Formula  Symmetry  System  Functional  γ<sub>surf</sub> [J/m^2]
tetragonal V<sub>2</sub>O(PO<sub>4</sub>)  -  (1 1 0) facet, a half-occupied layer of OP termination above V<sub>2</sub>O<sub>4</sub>  r2SCAN  1.5
PdAl<sub>2</sub>  Fm-3m  (1 1 0) facet, PdAl<sub>2</sub> termination above PdAl<sub>2</sub>  r2SCAN  1.4
UNi<sub>4</sub>Sn  F-43m  (1 1 0) facet, a half-occupied layer of Ni termination above UNi<sub>2</sub>Sn  r2SCAN  1.5
Zr<sub>5</sub>Pb<sub>3</sub>S  P6<sub>3</sub>/mcm  (0001) facet, a half-occupied layer of Zr<sub>2</sub>S termination above Zr<sub>3</sub>Pb<sub>3</sub>  r2SCAN  1.3
BaCuScS<sub>3</sub>  Cmcm  (0 1 1) facet, Cu termination above 2 S  r2SCAN  0.6
BaPdS2  Cmcm  (130) surface, ending in S over BaS  r²SCAN+rVV10  0.7
Fe<sub>3</sub>Ni  R-3m  (10-11) facet, a half-occupied layer of FeNi termination above 2 Fe  r2SCAN  2.7
ZrTeSeS  P21/m  (10-1) surface, ending in Te over S  r²SCAN+rVV10  0.4